Crystal & Symmetry & System & Theory & Remark & Result \\
\hline
(210) GeHf$_3$ surface & P4$_2$/n & - & DFT-r2SCAN & - & surface energy 2.02 J m-2 \\
AgIIn$_{31}$P$_{31}$ & R3m & - & r2SCAN+rVV10 & - & total magnetic moment per atom 0.00 Bohr magnetons per atom \\
CdZn3O4 & R3m & - & r2SCAN+rVV10 & - & heat of formation -1.53 eV per atom \\
Bi3Te4 & R-3m & (0001) surface & r2SCAN+rVV10 & - & workfunction 4.43 eV \\
BaO$_2$Pd & Cmcm & - & DFT-r2SCAN & - & elastic shear modulus 27 GPa; E 72 GPa \\
K2MgSnO4 & I-4 & - & DFT-HSE06 & - & theoretical band gap 4.43 eV \\
AuInPdYb & F$\bar{4}$3m & - & DFT-PBEsol & - & heat of formation -0.67 eV per atom \\
BrI$_4$Pb$_2$Rb & C2/m & - & G0W0@r2SCAN & - & theoretical G0W0 band gap 3.43 eV \\
(001) pentacopper silicide surface & C2/m & - & DFT-r2SCAN & - & workfunction 4.82 eV \\
Al$_2$LiN$_3$Sr & P6$_3$/mmc & - & DFT-r2SCAN & - & heat of formation -1.04 eV per atom \\
(310) CaGeO$_6$W surface & Pna2$_1$ & - & DFT-r2SCAN & - & surface energy 0.87 J m-2 \\
GeN$_8$RaSi$_5$ & Cm & - & DFT-HSE06 & - & total magnetic moment per atom 0.00 Bohr magnetons per atom \\
(001) Ba$_3$Hf$_2$O$_7$ surface & I4/mmm & - & the study of adsorption in HSE06+D4 (starting from r2SCAN's structures) & - & HSE06-D4 E$_{ad}$ of F 0.89 eV \\
(01$\bar{1}$4) As$_3$Cd$_4$K$_3$La$_2$Se$_4$ surface & P$\bar{3}$m1 & - & DFT-r2SCAN & - & valence band maximum below the vacuum level 3.61 eV \\
S$_2$SeZn$_3$ & I$\bar{4}$m2 & - & QSGW with the vertex & - & E$_g$ (QSGW with vertex corrections) 3.40 eV; lowest direct QP bandgap (QSGW incl. vertex correction) 3.40 eV \\
CsGe$_3$Sn$_2$ & C2/m & - & DFT-r2SCAN & - & cell volume per atom 28.4 Å^3/atom \\
AlOs$_4$ScTaTi & P4/mmm & - & DFT-r2SCAN & - & heat of formation -0.62 eV per atom \\
(01$\bar{1}$6) CdTe$_3$ surface & P$\bar{3}$m1 & - & r2SCAN+rVV10 & perhaps lowered by a distortion & surface energy 0.06 J m-2 \\
As$_6$HfO$_{24}$Sc$_4$Zn & Imm2 & - & DFT-r2SCAN & - & K$_0$ 165 GPa \\
magnesium bismuthate & Pbcn & - & DFT-r2SCAN & - & heat of formation -1.37 eV per atom \\
CoO$_6$Sc$_3$ & R$\bar{3}$ & - & DFT-r2SCAN & - & heat of formation -3.20 eV per atom \\
CaN$_2$Ti & Pmc2$_1$ & - & DFT-PBEsol & - & heat of formation -1.44 eV per atom \\
Ca$_2$O$_8$Zr$_3$ & C2/m & - & r2SCAN0 & - & heat of formation -3.63 eV per atom \\
CHfN$_2$Ti$_2$ & C2/m & - & DFT-r2SCAN & - & heat of formation -1.65 eV per atom \\
Sc4AlN3 & Cmcm & - & DFT-r2SCAN & - & K$_0$ 149 GPa \\
tetradymite-type Sb2Te2Se & R-3m & - & r2SCAN+rVV10 & - & exfoliation energy per unit area 19.3 meV Å⁻²; exfoliation energy without dispersion correction 5.4 meV Å⁻² \\
CaPbTe2 & R-3m & interstitial H & r2SCAN+rVV10, against HSE06's band edges & - & donor ionization energy ΔE$_D$ from the conduction band edge 1.23 eV; defect acceptor level above the valence band edge 0.80 eV; deepest defect level measured from the nearest band edge 0.80 eV; formation energy of interstitial H⁺ with the Fermi level at the valence band maximum 1.29 eV \\
BaO$_4$SrZr & P$\bar{4}$2$_1$m & lanthanum on the strontium site & a hydrogen-like model (on r2SCAN's band mass) & a hydrogen-like estimate & dopant donor ionisation energy from the conduction-band edge 0.01 eV; deepest defect level measured from the nearest band edge 0.01 eV \\
Ca$_3$H$_9$La & Cm & - & DFT-r2SCAN & - & elastic shear modulus 35 GPa; E 85 GPa \\
S$_2$Ta$_{13}$ & I4/mmm & - & DFT-r2SCAN & - & crystal density 14.97 g cm⁻³; cohesive energy 7.57 eV per atom; Fermi-level density of states 0.872 per eV per atom \\
Al$_7$Cu$_3$Ga$_4$O$_{18}$ & C2/m & - & DFT-r2SCAN & - & crystal density 4.90 g cm⁻³; decomposition energy (negative if stable) 44 meV/atom; cohesive energy 5.59 eV per atom \\
nickel orthovanadate & R$\bar{3}$m & - & r2SCAN+U & - & elastic shear modulus 69 GPa; E 179 GPa \\